DFT results

compound & symmetry & case & theory & remark & ionization potential [eV] \\
\hline
PtTeCl$_{2}$ & - & neutral V$_{Te}$ center in a sheet, simulation box of 32 atoms & HSE & - & 7.35 \\
chromium antimony trisulfide & No. 62 & (001) facet, 12.5 Å thick film & r²SCAN & - & 5.41 \\
clinopyroxene ZnCaGe$_{2}$O$_{6}$ & No. 15 & (001) facet, 10.5 Å thick film & r2SCAN+SOC & - & 6.51 \\
Pt$_{3}$TeS$_{4}$Se & - & two-dimensional crystal & HSE & doubtful & 5.97 \\
ZnYPS & - & neutral P$_{S}$ center in a sheet, simulation box of 32 atoms & r²SCAN & doubtful & 6.25 \\
Zn$_{3}$CdS$_{2}$Te$_{2}$ & No. 156 & (11$\bar{2}$0) facet, 8.3 Å thick film & HSE & - & 6.02 \\
Cs2In2As2S & - & (110) film, about 12 Å thick (on the ordered crystal's own axes) & SCAN+rVV10 & - & 3.56 \\
MnInF$_{3}$ & No. 40 & (100) facet, 4.1 Å thick film & BEEF-vdW & not the ground state & 5.70 \\
GaAlSe3 & Cmc21 & sheet, 2 layers & HSE06+D3 & - & 6.67 \\
CdCa$_{2}$I$_{6}$ & No. 162 & two-dimensional crystal, 1 ML & HSE06+D3 & - & 7.38 \\
IrKS$_{2}$ & No. 166 & (11$\bar{2}$0) facet, 9.3 Å thick film & mBEEF & - & 3.71 \\
In5Cl3I2 & C2/m & (100) surface, 6.3 Å film & r²SCAN & - & 5.05 \\
NpNaCO$_{5}$ & No. 31 & (100) facet, 4.9 Å thick film & GGA-PBEsol & - & 3.41 \\
Sc2InN3 & P4/nmm & (100) surface, 9.6 Å film & MS-B86bl & - & 3.32 \\
In$_{2}$Cs$_{2}$As$_{2}$O & No. 12 & (010) facet, 6.5 Å thick film & HSEsol & - & 4.20 \\
IrPbNaH$_{6}$ & No. 216 & (110) facet, 10.4 Å thick film & optB88-vdW & - & 5.04 \\